Computed values

(001)Si/SiO2 structure (model no. 2), Si atom (bonded to 1 H at 1.49 Å and 3 Si at 2.36 to 2.39 Å; bonded to the added H; 2.5 Å into the Si from the interface) at a regular Si-Si bond with added 2 H (charge 0; 1.3 Å into the Si from the interface) in a stack by HSE06 ΔSCF (remark: atoms' shifts narrowly missed their lab check; one small model of the interface; atoms move off their sites; the named bond stays whole, and another breaks; the frozen core made Si's shifts 12% too large in test molecules) => XPS binding-energy shift of Si 2p from the same atom's defect-free value 0.09 eV
all-amorphous HfO2-on-SiO2 stack, Si atom (bonded to 4 O at 1.61 to 1.65 Å; 2.8 Å from the defect's centre; 1.8 Å into the amorphous SiO2 from the interface) at interstitial H (charge -1; 2.3 Å into the amorphous SiO2 from the interface) in a stack by HSE06 ΔSCF (remark: atoms' shifts narrowly missed their lab check; one small model of the interface; the frozen core made Si's shifts 12% too large in test molecules) => XPS binding-energy shift of Si 2p from the same atom's defect-free value -0.97 eV
Si3N4/Si(111), Si atom (bonded to 1 H at 1.48 Å and 3 N at 1.70 to 1.74 Å; 5.1 Å into the amorphous Si3N4 from the interface) in a stack by r²SCAN ΔSCF on HSE06 geometries (remark: atoms' shifts narrowly missed their lab check; one small model of the interface; the frozen core made Si's shifts 12% too large in test molecules; includes this model's interface dipole) => ΔEB(Si 2p) referenced to the average line position inside the silicon 2.06 eV
HfO2/SiO2 doped with Al on (001)-oriented Si, Si atom (bonded to 2 O at 1.63 to 1.64 Å and 2 Si at 2.35 to 2.38 Å; 0.5 Å into the Si from the Si/SiO2 interface at the channel's upper face) in a stack by HSE06 ΔSCF (remark: atoms' shifts narrowly missed their lab check; one small model of the interface; the frozen core made Si's shifts 12% too large in test molecules) => ΔEB(Si 2p) referenced to the average line position inside the silicon 1.66 eV